Computed values

formula; case; functional; remark; minimum bond distance r_min(Si–Ni) [angstrom]; longest Si–Ni bond length [angstrom]; d(Si–Si) [angstrom]; d(Si–B_ads) [angstrom]
pristine NiSi(010) in the Pnma setting with b as the smallest lattice parameter; "surface Si atom (bonded to 4 Ni and Si, and to B of the adsorbate; 0.1 Å below the adsorbate-free surface's top heavy atom) beside intact adsorbed BH3, at a coverage of 0.89/nm²"; r2SCAN+rVV10; "the thin slab distorts; the surface is metastable, as it has a lower form"; 2.28; 2.37; 2.45; 2.05